Within r²SCAN, LiAc3AlS7 (P63) is found to have a formation energy of -2.03 eV/atom.
monoclinic SbOF (P2₁) was studied in r²SCAN+rVV10, where its net magnetic moment equals 0.00 μB/atom.
K2NiF4-type Cs₂CdCl₄ (I4/mmm) was studied in r²SCAN+rVV10, where its calculated least direct gap equals 4.26 eV.
Within r²SCAN+rVV10, from the optical spectrum, tetragonal Ba₂CaHg₂ (P4/mbm) is found to have a plasma energy of the free electrons of 2.69 eV.
orthorhombic Y₃Os₈B₆ (Fmmm) was studied in GGA-PBE, where its net magnetic moment equals 0.00 μB/atom.
Within r²SCAN+rVV10, cubic LaIn₃Te₄ (Pm3̄m) is found to have a net magnetic moment of 0.00 μB/atom.
Within a fit to the RPA's screening (on r²SCAN's bands), orthorhombic TlInCl₂ (Amm2) is found to have an inverse range of the screening of 1.18 Å⁻¹.
Within r²SCAN, tetragonal LaAuAl₃ (I4mm) is found to have a volume of 20.8 Å³/atom.
trigonal BiGa₂Te₂ (P3̄m1) was studied in r²SCAN+D4, where its density equals 6.17 g/cm³, its energy above competing phases equals 27 meV/atom and its states at Fermi level equals 0.05 per eV per atom.
Within linear response in r²SCAN, AgCdAl8 (P4mm) is found to have an electron-phonon coupling λ of 0.43.
Within BEEF-vdW, Sc3NiC4 (Immm) is found to have a formation energy of -0.43 eV/atom.
monoclinic Ca₃P₂ (C2/m) was studied in r²SCAN, where its volume equals 27.2 Å³/atom.
Within r²SCAN, of the electrons alone, at long wavelengths, AcBiO2Se (Cm) is found to have a refractive index of 2.628 and a birefringence of 0.326.
1T-RhTe2 (P-3m1) was studied in r²SCAN, where its resistivity at 300 K of a square wire 8 nm wide in r2SCAN equals 46.1 μΩ cm.
tetragonal RaCaBi (I4/mmm) was studied in r²SCAN+rVV10, where its net magnetic moment equals 0.00 μB/atom.
trigonal ThHgAsP (P3m1) was studied in HSE, where its electronic permittivity equals 14.05, its lowest optical vibration at Γ equals 37 cm⁻¹ and its highest vibration at Γ, with the longitudinal shift equals 338 cm⁻¹.